Computed values

Task: estimate the r²SCAN+rVV10 result for Sr4Rh (space group Cmce).
Answer: plasma frequency ω_p 2.56 eV, rms electron group velocity at E_F 3.99 ×10⁵ m/s, figure of merit ρ_0λ 30.8 ×10⁻¹⁶ Ω m², lowest Drude plasma frequency 2.48 eV, maximum plasma energy ħω_p 2.65 eV and ρλ product along the best axis 29.5 ×10⁻¹⁶ Ω m²

Task: estimate the r²SCAN+rVV10 result for MnZnCu2Te4 (space group I-42m).
Answer: plasma frequency ω_p 2.80 eV, rms electron group velocity at E_F 3.93 ×10⁵ m/s, figure of merit ρ_0λ 30.2 ×10⁻¹⁶ Ω m², lowest Drude plasma frequency 2.77 eV, maximum plasma energy ħω_p 2.85 eV and ρλ product along the best axis 29.7 ×10⁻¹⁶ Ω m²

Q: What does r²SCAN+rVV10 give for NbRbSe3 (space group Cmc2_1)?
A: The plasma frequency ω_p is 0.47 eV, the rms electron group velocity at E_F is 1.81 ×10⁵ m/s, the figure of merit ρ_0λ is 440 ×10⁻¹⁶ Ω m², the lowest Drude plasma frequency is 0.39 eV, the maximum plasma energy ħω_p is 0.60 eV and the ρλ product along the best axis is 288 ×10⁻¹⁶ Ω m².

Q: What does r2SCAN meta-GGA give for Nb2Ta4C3As3 (space group C2/c)?
A: The plasma frequency ω_p is 4.57 eV, the rms electron group velocity at E_F is 6.14 ×10⁵ m/s, the figure of merit ρ_0λ is 15.0 ×10⁻¹⁶ Ω m², the lowest Drude plasma frequency is 4.43 eV, the maximum plasma energy ħω_p is 4.79 eV and the ρλ product along the best axis is 14.3 ×10⁻¹⁶ Ω m².

Task: estimate the r2SCAN meta-GGA result for In3V2Nb4C3 (space group C2/c).
Answer: plasma frequency ω_p 3.23 eV, rms electron group velocity at E_F 3.45 ×10⁵ m/s, figure of merit ρ_0λ 17.4 ×10⁻¹⁶ Ω m², lowest Drude plasma frequency 2.48 eV, maximum plasma energy ħω_p 3.59 eV and ρλ product along the best axis 14.6 ×10⁻¹⁶ Ω m²

Q: What does r2SCAN meta-GGA give for In3ScLa2 (space group P4/mmm)?
A: The plasma frequency ω_p is 3.17 eV, the rms electron group velocity at E_F is 4.18 ×10⁵ m/s, the figure of merit ρ_0λ is 24.7 ×10⁻¹⁶ Ω m², the lowest Drude plasma frequency is 2.53 eV, the maximum plasma energy ħω_p is 3.45 eV and the ρλ product along the best axis is 20.9 ×10⁻¹⁶ Ω m².

Task: estimate the r2SCAN meta-GGA result for InTaRu2 (space group P4/mmm).
Answer: plasma frequency ω_p 2.17 eV, rms electron group velocity at E_F 5.79 ×10⁵ m/s, figure of merit ρ_0λ 63.4 ×10⁻¹⁶ Ω m², lowest Drude plasma frequency 1.32 eV, maximum plasma energy ħω_p 3.26 eV and ρλ product along the best axis 30.9 ×10⁻¹⁶ Ω m²

Q: What does r2SCAN meta-GGA give for Rh5PtZn6 (space group Cmmm)?
A: The plasma frequency ω_p is 6.29 eV, the rms electron group velocity at E_F is 7.15 ×10⁵ m/s, the figure of merit ρ_0λ is 9.26 ×10⁻¹⁶ Ω m², the lowest Drude plasma frequency is 6.07 eV, the maximum plasma energy ħω_p is 6.62 eV and the ρλ product along the best axis is 8.50 ×10⁻¹⁶ Ω m².

Task: estimate the r2SCAN meta-GGA result for Sc6Mg5Ag (space group Cmmm).
Answer: plasma frequency ω_p 3.10 eV, rms electron group velocity at E_F 3.09 ×10⁵ m/s, figure of merit ρ_0λ 17.5 ×10⁻¹⁶ Ω m², lowest Drude plasma frequency 2.71 eV, maximum plasma energy ħω_p 3.35 eV and ρλ product along the best axis 15.1 ×10⁻¹⁶ Ω m²

Q: What does r2SCAN meta-GGA give for Hf4NiRh (space group I422)?
A: The plasma frequency ω_p is 2.73 eV, the rms electron group velocity at E_F is 1.98 ×10⁵ m/s, the figure of merit ρ_0λ is 14.3 ×10⁻¹⁶ Ω m², the lowest Drude plasma frequency is 2.67 eV, the maximum plasma energy ħω_p is 2.83 eV and the ρλ product along the best axis is 13.6 ×10⁻¹⁶ Ω m².

Task: estimate the r²SCAN+rVV10 result for AlAgBa4 (space group P4/mmm).
Answer: plasma frequency ω_p 2.29 eV, rms electron group velocity at E_F 3.58 ×10⁵ m/s, figure of merit ρ_0λ 36.3 ×10⁻¹⁶ Ω m², lowest Drude plasma frequency 0.60 eV, maximum plasma energy ħω_p 2.77 eV and ρλ product along the best axis 24.9 ×10⁻¹⁶ Ω m²

Task: estimate the r2SCAN meta-GGA result for Sc2Mn3Ir (space group C2/m).
Answer: plasma frequency ω_p 3.34 eV, rms electron group velocity at E_F 3.10 ×10⁵ m/s, figure of merit ρ_0λ 14.8 ×10⁻¹⁶ Ω m², lowest Drude plasma frequency 3.16 eV, maximum plasma energy ħω_p 3.60 eV and ρλ product along the best axis 12.1 ×10⁻¹⁶ Ω m²